First-principles data

formula	system	functional	remark	result
bare Si(100) slab with p(2×2) dimer buckling	W atom (in Cl2OW; bonded to O and 2 Cl, and to Si of the surface) of reacted WOCl4 (split into Cl2OW (on Si) and 2 × Cl (on Si)), coverage 0.85 per nm²	r²SCAN ΔSCF on r²SCAN+rVV10 geometries	not checked against measurements; other products may be lower; less sure for a transition metal in a compound	initial-state part of the W 4f7/2 shift (relative to W bonded to O and 4 Cl in gaseous WOCl4) -2.38 eV
near-interface V_O for SiO<sub>2</sub> on the polar c-plane faces of 4H-SiC	4.0 Å into the amorphous SiO2 from interface 1, the Si face, (0001), of 4H-SiC against SiO2, at a site bonded to 2 Si	TASK	one site in one model; a nearby site is lower; a lower state of another sort isn't counted; the same calculation in HSE06 missed its lab check	effective electron correlation energy, U_eff, of the defect in charge state +1 -0.33 eV
amorphous In-Ga-Zn-O (In:Ga:Zn = 2:2:1)	O atom (bonded to 2 Ga and 2 Zn; 3.89 Å from the defect) at interstitial H (charge +1; as a hydroxyl; nearest metals Ga at 2.3 Å, Ga at 2.5 Å, Zn at 2.6 Å, In at 2.7 Å and Zn at 3.2 Å)	HSE06 on r²SCAN geometries	such values missed their lab check; a learned potential made the glass	oxygen-17 quadrupolar coupling C_Q -3.31 MHz
indium gallium oxide (amorphous, 1 In per 1 Ga)	Ga atom (bonded to 4 O; 2.21 Å from the defect) at interstitial H (charge -1; as H on metal; nearest metals Ga at 1.7 Å, Ga at 2.2 Å, In at 2.3 Å, In at 2.9 Å and Ga at 3.1 Å)	LAK on r²SCAN geometries	such values missed their lab check; a learned potential made the glass; usually not the lowest form at this charge; includes a lasting rearrangement of the glass	quadrupole interaction constant C_Q of the ⁷¹Ga nucleus 24.7 MHz
β-Si<sub>3</sub>N<sub>4</sub>(0001) slab terminated by 6.0 NH<sub>2</sub> and 6.0 NH per square nanometer of surface	N atom (in Cl3H2NTa; bonded to 2 H and Ta) of the adsorbed product of the step N-TaCl4* + NH3 → N-TaCl3(NH2)* + HCl (earlier: TaCl5 binds at N-H and loses Cl as HCl), coverage 0.67 per nm²	r²SCAN ΔSCF on r²SCAN+rVV10 geometries	its lab check passed, but had no case like this; the product may have lower forms	BE(N 1s) relative to E<sub>vac</sub> of the surface prior to adsorption (single-line experimental calibration) 401.50 eV; N 1s binding energy shift relative to the substrate peak 1.08 eV; initial-state contribution to the N 1s core-level shift relative to the substrate peak 0.46 eV; ΔBE_final(N 1s) vs. substrate peak 0.62 eV
product complex of the gas-phase silylation Ta((CH3)3CN)(N(CH3)2)3 + Si2H6 → Ta((CH3)3CN)(N(CH3)2)2(SiH3) + SiH3N(CH3)2	singlet	PW6B95-D3(BJ)//ωB97X-D3(BJ)	not checked against measurements	enthalpy at 298 K with respect to the infinitely separated reactants -6.0 kJ/mol
amorphous SiO2 with 4.1 OH per nm²	reaction O-H* + SiH2Me2 → O-SiHMe2* + H2 (first ligand exchange), 1.45 nm² cell	r²SCAN+rVV10	one patch of a glass that a learned potential made	highest occupied level of the slab relative to the vacuum level before the reaction -8.14 eV; E<sub>LUMO</sub> of the slab vs. vacuum (before the step) -1.94 eV; change in the slab's outward dipole per supercell on going from the initial surface to the saddle point 0.08 e Å
hydroxylated (0001) surface of α-Al<sub>2</sub>O<sub>3</sub> with a bridging OH density of 15.3 nm⁻²	surface O atom (bonded to H and Al, and to B of the adsorbate; donating 2 H bonds to O; 0.3 Å above the adsorbate-free surface's top heavy atom) beside intact adsorbed BMe3, coverage 0.73 per nm²	r²SCAN+rVV10	-	interatomic distance between bonded O and H atoms 0.98 Å; interatomic distance between bonded O and Al atoms 1.91 Å; length of the O-B bond to the adsorbed species 1.70 Å; H-to-acceptor separation in the shortest hydrogen bond donated to oxygen 1.97 Å